Calculated properties

* Σ21 (4-21)[11-2] symmetric tilt grain boundary in bcc Mo: RPBE (remark: the same calculation in r2SCAN missed its lab check) σGB (grain boundary energy) 1.949 J m⁻²
* Al3Nb(101) slab [I4/mmm, No. 139], outer planes as cut: Al/Al/Al/Nb at depths of 0.0/0.9/1.8/2.6 Å, axes: 3.8 × 3.8 × 8.6 Å: r²SCAN+rVV10//rev-vdW-DF2 (remark: not checked against measurements) surface energy (at mid-range chemical potentials) 2.21 J m⁻²
* an interstitial O2 molecule in amorphous InGaZnO4, at a site beside a void where it rests at charge 0 as a triplet O2 molecule, with O bonded to no metal, and O bonded to Zn at 2.25 Å: HSE06 (relaxed in HSE06) (remark: a learned potential made the glass; not checked against measurements, and a related check on crystals missed; one site in one model) Ec − ε(−2/0) 0.65 eV, Ec − ε(−1/0) 0.85 eV, Ec − ε(−2/−1) 0.45 eV
* non-crystalline silicon oxycarbide containing 9 atom % C but no H (simulation cell Si42C10O64), reaction Si-O + HCl → Si-Cl + H-O of one molecule with one Si-O bond, scissile bond of 1.65 Å chosen to give a low-energy transition structure, attacked Si center bearing 3 O and 1 C, departing O 2-fold coordinated by Si with a bond angle of 92°: r²SCAN+rVV10 (remark: the glass is a bond-switching model; the highest of 2 saddles) zero-point energy correction to the transition-state energy relative to the free gas and the empty glass -0.01 eV
* hydroxylated monoclinic HfO2 (-111) facet with 2.3 terminal OH and 2.3 μ-OH groups per nm², C atom (bonded to 3 H and C; one of 2 alike) of intact adsorbed tricarbonyl(2,3-dimethylbutadiene)ruthenium, θ = 0.76 nm⁻²: r²SCAN+rVV10 shortest C–H bond length 1.09 Å, max. C-H bond distance 1.10 Å, bond distance R(C–C) 1.50 Å, height above the topmost non-hydrogen atom of the adsorbate-free surface 2.1 Å
* oxygen interstitial in an asymmetric Σ27 CSL boundary of fcc rhodium, misorientation angle 35.4°, boundary planes (1 -4 1)/(-11 -4 5), site no. 3 of 146 in order of increasing energy from a machine-learning potential, 1.09 solutes per nm²: DFT (PBEsol) (remark: not checked against measurements) energy of segregation from the most favorable bulk Rh site (negative for exothermic segregation) -2.24 eV
* transition state of the gas-phase protolysis Ru(C2H5)Cp(CO)2 + HCOOH → Ru(C2H5)(HCOO)(CO)2 + CpH, via the spin-singlet route: ωB97X-V H-C distance (forming bond) 1.40 Å, Mayer bond order between the bond-forming H and C atoms 0.47
* Cu(111) (clean surface), reaction RuO4 → RuO3* + O* at a full inhibitor layer of 1,3-dimethylimidazol-2-ylidene (bound by IMe → C5H7N2* + ½ H2; 3.4 per nm²), less one molecule per cell,, supercell area of 1.48 nm²: r²SCAN+rVV10 (remark: not checked against measurements; the inhibitors move aside, over an unknown barrier) transition-state level, with the zero of energy at the separated reactants -3.46 eV, activation energy from the adsorbed state 0.69 eV, change in transition-state energy on inhibition, inhibited minus uninhibited, most favourable site on each surface -0.65 eV, reaction energy to the adsorbed products, relative to the separated reactants -3.76 eV
* GaMe3 adsorbed on Si(111), with one Cl on each top Si atom, associative (non-dissociative) adsorption at 0.87 nm⁻²: r²SCAN+rVV10 energy cost of deforming the surface to its adsorbed geometry 0.00 eV, deformation energy of the adsorbate 0.01 eV, interaction energy of the deformed adsorbate and surface -0.39 eV, non-local dispersion part of the adsorption energy -0.25 eV
* Zr(NEtMe)4 adsorbed on bare Cu2O(111), associative (non-dissociative) adsorption at 0.81 nm⁻²: r²SCAN+rVV10 (remark: the surface is metastable, as it has a lower form) energy cost of deforming the surface to its adsorbed geometry 0.95 eV, deformation energy of the adsorbate 1.45 eV, interaction energy of the deformed adsorbate and surface -5.72 eV, non-local dispersion part of the adsorption energy -1.17 eV
* 4H-SiC [P63mc], interstitial Al, 4H polytype, charge +3: HSE06 hybrid DFT on-site force constant of Al along the softest direction 31.3 eV/Å², on-site IFC of Al (intermediate axis) 31.3 eV/Å², on-site force constant of Al along the stiffest direction 31.8 eV/Å²
* gaseous IrBr(CO)2, name: bromodicarbonyliridium: ωB97M-V//ωB97X-D3(BJ) (remark: not checked against measurements) vertical ionization potential 9.39 eV, AIE 9.14 eV, vertical EA 1.66 eV, EA (adiabatic) 2.10 eV, negative-ion vertical detachment energy 2.61 eV
* aqueous half-reaction [Cu(C3H2O4)(H2O)3] + e⁻ ⇌ [Cu(C3H2O4)(H2O)2]⁻ + H2O, ligand, in any protonation state: malonate: ωB97M-V/SMD//B3LYP-D4 with 12 explicit outer waters (remark: the method's mean absolute error on like measurements is 0.19 V) standard potential E° vs. SHE -0.12 V
* polar Pca2₁ Hf0.5Zr0.5O2 containing La on 6.25% of cation sites together with compensating O-site vacancies on 1.56% of O sites, one Hf15Zr15La2O63 quasi-random supercell as a single-domain (001) film, equibiaxial strain of -3%, Voigt axes set with 1 on the long axis and 3 on the polarization vector counted from the fluorite structure: DFT-LDA (remark: not checked against measurements) piezoelectric tensor element e31 -0.24 C/m2, piezoelectric tensor element e32 -1.61 C/m2, piezoelectric tensor element e15 0.13 C/m2, piezoelectric tensor element e24 0.84 C/m2
* gas-phase oxidative addition RhCp(CO) + CH3CH2I → Rh(C2H5)CpI(CO): transition-state theory with Eckart tunneling on ωB97M-V//ωB97X-D3(BJ) (remark: this method missed its lab check on rates; overstated, as the saddle lies below the reactants; may be far slower at low pressure; backside and radical paths weren't searched) log10 k at 100 °C (high-pressure limit, k in cm³ molecule⁻¹ s⁻¹) -13.9, log10 k at 200 °C (high-pressure limit, k in cm³ molecule⁻¹ s⁻¹) -14.2, log10 k at 300 °C (high-pressure limit, k in cm³ molecule⁻¹ s⁻¹) -14.4, log10 k at 400 °C (high-pressure limit, k in cm³ molecule⁻¹ s⁻¹) -14.5
* polar Pca2₁ Hf0.5Zr0.5O2 containing Sc on 6.25% of cation sites together with compensating O-site vacancies on 1.56% of O sites, (001) layer biaxially strained by -2%, one Hf15Zr15Sc2O63 quasirandom cell, no configurational averaging: r²SCAN+rVV10 V/N_cation 32.61 Å³, average polar anion displacement relative to the fluorite structure 0.285 Å, average in-plane stress (positive = tensile, negative = compressive) -9.9 GPa
* Ge–O bond cleavage in Ge(OH)3-OGe(OH)3 (a cluster model of GeO2) by HF2⁻ in aqueous solution, 3 additional explicit water molecules, 1 M etchant, associative mechanism: r²SCAN-D4/SMD//B3LYP-D4 (remark: this method missed its lab check) ΔG(separated reactants → reactant complex) at 25 °C -13.9 kJ mol⁻¹, Gibbs energy of activation Δ‡G for TS1 measured from the isolated reactants (formation of the Ge-F bond, 25 °C) 3.6 kJ mol⁻¹, ΔG of the first intermediate (adduct) vs. separated reactants at 25 °C -10.5 kJ mol⁻¹, ΔG‡(TS2, H transfer) measured from the separated reactants at 25 °C -7.8 kJ mol⁻¹, ΔG of the second intermediate vs. separated reactants (adduct, 25 °C) -4.5 kJ mol⁻¹, G_rel of the 3rd TS (Ge-O bond-breaking step, T = 25 °C, zero at isolated reactants) 4.4 kJ mol⁻¹
* bare α-Al2O3(0001), C atom (bonded to H, 2 C and Ru; one of 10 alike) of intact adsorbed RuCp2, coverage 0.73 per nm²: r²SCAN+rVV10 bond length d(C-H) 1.08 Å, smallest bonded C–C distance 1.42 Å, longest C-C bond distance 1.43 Å, bond length d(C-Ru) 2.19 Å, height above the topmost non-hydrogen atom of the adsorbate-free surface 3.9 Å
* LaF3 (0001), reaction La(C2H5)2* + F* → La vacancy + LaF(C2H5)2(g) at a top La atom (originally bonded to 9 F), cell area 1.33 nm²: HSE06-D3(BJ)//r²SCAN+rVV10 (remark: not checked against measurements; a state may be metastable) etch product desorption energy 5.44 eV
* rocksalt-structured MgO, (001)-oriented film under -1% biaxial strain, space group I4/mmm, pseudocubic setting with a ≤ b: DFT (PBEsol) (remark: the same calculation in r2SCAN+rVV10 missed its lab check; r2SCAN+rVV10 missed a lab check of how strain shifts anatase's soft mode) soft phonon frequency for polarization along a 423 cm^-1, wavenumber of the soft transverse optical phonon polarised along b 423 cm^-1, soft-mode frequency along the c axis 366 cm^-1, relative weight of the soft mode in the phonon part of the permittivity (E ∥ a) 1, soft-mode fraction of the ionic dielectric tensor component ε_ion,bb 1, soft-mode fraction of the ionic dielectric constant along c 1
* net deposition reaction CoH(PF3)4 (g) + 1⁄3 Si3H8 (g) -> CoSi (s) + 4 PF3 (g) + 11⁄6 H2 (g): r²SCAN+rVV10//rev-vdW-DF2 (remark: this method missed its lab check, putting depositions too far uphill) electronic energy of reaction 1.59 eV, ΔrG at 200 °C, pi = 1 bar for every gas -1.80 eV, ΔrG at 300 °C, pi = 1 bar for every gas -2.43 eV, ΔrG at 400 °C, pi = 1 bar for every gas -3.05 eV
* monoclinic Ga2O3, H interstitial complexed with Ca at the Ga position (H(i)–Ca(Ga)), charge 0, at a 6-fold site of Ga, C1 symmetry, local vibrational mode: the 3rd highest of 3, a bend or wag of H across its bond to O: HSE06 at r²SCAN's lattice vibrational wavenumber in the harmonic approximation using a cell with 80 sites and a single k point 956 cm^-1
* In3Lu5 [P6_3/mcm, No. 193], r2SCAN-relaxed structure: r²SCAN with spin–orbit coupling (remark: a lower, magnetic state may exist) average carrier speed at the Fermi level 2.09 ×10⁵ m/s
* rutile TiO2, vacancy on the O sublattice (VO), charge +1, spin 1/2, about Cs symmetry, nucleus: Ti with 5 O at 1.75 to 1.98 Å, 2.84 Å from the atom with the most spin: DD-PBE0 on HSE06 geometries (remark: hardly checked against measurements for such a metal; the defect's images may have set the spin's place; much of the isotropic part may be the PAW potential's error; its structure isn't quite that of the measured centre; the orbital term is left out, and may be large) ⁴⁷Ti isotropic hyperfine coupling constant -1.41 MHz
* AlNi(111) slab [Pm-3m, No. 221], relaxed 1×1 slab, thickness 16.5 Å, interlayer spacing at the cut 0.83 Å, one side Ni-terminated and the other Al-terminated: r2SCAN meta-GGA electron work function (on the side cut with Ni outermost) 4.47 eV, electron work function (on the side cut with Al outermost) 4.36 eV
* Ti_W-V_Se defect pair in a free-standing 2H-WSe2 monolayer: HSE06 hybrid DFT (remark: such sites, shapes and spins missed their lab check) Bader charge on Ti (q = -1) 1.55 e, M_tot (spin only, q = -2) 0.0 μ_B, d(Ti–Se) to the nearest neighbour at q = -2 2.51 Å, Bader charge on Ti (q = -2) 1.54 e
* chd adsorbed on Si/Ti-terminated C54-TiSi2(131) (axes a < b < c), chd: 1,3-cyclohexadiene: optB88-vdW//rev-vdW-DF2 (remark: the same calculation in rev-vdW-DF2 missed its lab check on binding energies) Gibbs adsorption energy within the harmonic approximation at 200 °C and 10 Pa -0.44 eV, Gibbs adsorption energy within the harmonic approximation at 300 °C and 10 Pa -0.16 eV, Gibbs adsorption energy within the harmonic approximation at 400 °C and 10 Pa 0.11 eV
* TiRu [Pm-3m, No. 221], W at the Ti position (WTi), chemical potentials bounded by the elemental phases or spontaneous vacancy formation, competing compounds not considered: r2SCAN meta-GGA (remark: not checked against measurements) dissolution energy of W from bulk W (Ru-rich) 0.27 eV, dissolution energy of W from bulk W (Ti-rich) 1.97 eV
* self-trapped holes (a peroxide at charge +2) in amorphous In-Ga-Zn oxide (In:Ga:Zn = 1:4:1), on atoms within a few Å of an O site at the top of the valence band, originally bonded to Ga at 1.82 Å, Ga at 1.91 Å, In at 2.10 Å, Fermi level at the conduction band minimum, against the perfect film: DD-PBE0 (remark: a learned potential made the glass; not checked against measurements, and a related check on crystals missed; one site in one model; includes a lasting rearrangement of the glass) energy of formation for charge state +2 4.87 eV
* diamond-cubic Ge [Fd-3m, No. 227], F interstitial complexed with substitutional C (F(i)–C(Ge)), at the measured lattice, charge -1, atom: F with 4 Ge at 2.11 to 2.58 Å and 1 C at 2.67 Å, part of the defect: HSE06 ΔSCF on r²SCAN geometries (remark: such values missed their lab check, which had only other elements; one k-point can split like atoms by about 0.3 eV) F 1s XPS chemical shift vs. interstitial F (q = -1) 0.82 eV
* wurtzite-structure GaN with 16.7% of its cation sites occupied by B, (0001) layer biaxially strained by -3%, one Ga40B8N48 quasirandom cell, no configurational averaging: r²SCAN+rVV10 calculated density 6.245 g/cm³, effective polar phonon frequency perpendicular to the c axis 639 cm^-1, effective polar phonon frequency parallel to c 564 cm^-1
* a 4-layer stack of BN in Ab Ca Ab Bc stacking, sites lettered from the bottom, anions in capitals: rev-vdW-DF2 (remark: not checked against measurements) interlayer distance between the facing atomic planes of layers 1 and 2 from the bottom 3.270 Å, interlayer distance between the facing atomic planes of layers 2 and 3 from the bottom 3.259 Å, interlayer distance between the facing atomic planes of layers 3 and 4 from the bottom 3.272 Å